{"compound": "a-SiO2 slab with 4.1 surface OH per nm²", "system": "reaction [C4H12NSi]* + CoCp(CO)2 → [C4H12NSi]Co(C5H5)(CO)* + CO (CoCp(CO)2 = dicarbonyl(cyclopentadienyl)cobalt) at a full inhibitor layer of bis(dimethylamino)dimethylsilane (bound by SiMe2(NMe2)2 + H* → SiC4H12N* + C2H7N; 2.1 per nm²), lateral cell area: 1.45 nm²", "method": "optB88-vdW//r2SCAN+rVV10", "remark": "not checked against measurements; one patch of a glass that a learned potential made; the slab has a lower form", "energy of the transition state with respect to the separated reactants [eV]": 1.31, "energy barrier with respect to the adsorbed state [eV]": 2.16, "ΔE_rxn (separated reactants → adsorbed products) [eV]": 1.21, "reaction energy between isolated reactants and isolated products [eV]": 1.43}
{"compound": "Mo(110)-(2×1)-O (0.5 ML, threefold hollow sites)", "system": "reaction Hf(NMe2)4 → C8H23HfN4* + H* (by C-H scission, on the surface's metal atoms; Hf(NMe2)4 = tetrakis(dimethylamido)hafnium) at a full inhibitor layer of butanethiol (bound by BuSH → C4H9S* + ½ H2; 5.0 per nm²), at a gas pressure of 10 Pa, in a 1.82 nm² simulation cell", "method": "transition-state theory on optB88-vdW//r2SCAN+rVV10", "remark": "not checked against measurements; a higher saddle may lie on the way; a product has no bond to the surface, and might desorb; an unconfirmed saddle; its electronic state is in doubt; with estimated vibrations", "log10 of the net turnover frequency in s⁻¹ at 150 °C, neglecting competing reactions": -41.4, "log10 of the net turnover frequency in s⁻¹ at 250 °C, neglecting competing reactions": -34.9, "log10 of the net turnover frequency in s⁻¹ at 350 °C, neglecting competing reactions": -30.5}
{"compound": "bare copper(111)", "system": "triethylaluminium adsorbed on a full inhibitor layer of butanethiol (bound by BuSH → C4H9S* + ½ H2; 6.1 per nm²), at a gas pressure of 10 Pa, in a 1.48 nm² simulation cell", "method": "transition-state theory on optB88-vdW//r2SCAN+rVV10", "remark": "not checked against measurements; with estimated vibrations", "log10 of the equilibrium site occupancy (fraction of sites) by the intact molecule at 250 °C, neglecting reactions": -7.7}
{"compound": "a-HfO2 slab with 6.7 surface OH per nm²", "system": "reaction O-H* + GaMe3 → O-GaMe2* + CH4 (GaMe3 = trimethylgallium) at a full inhibitor layer of aniline (bound by aniline + OH* → C6H6N* + H2O; 4.2 per nm²), less one molecule per cell,, at a gas pressure of 10 Pa, in a 1.19 nm² simulation cell", "method": "transition-state theory on ωB97M-V//r2SCAN+rVV10", "remark": "not checked against measurements; one patch of a glass that a learned potential made; with estimated vibrations", "log10 of the net turnover frequency in s⁻¹ at 150 °C, neglecting competing reactions": -1.1, "log10 of the net turnover frequency in s⁻¹ at 250 °C, neglecting competing reactions": -1.6, "log10 of the net turnover frequency in s⁻¹ at 350 °C, neglecting competing reactions": -1.8}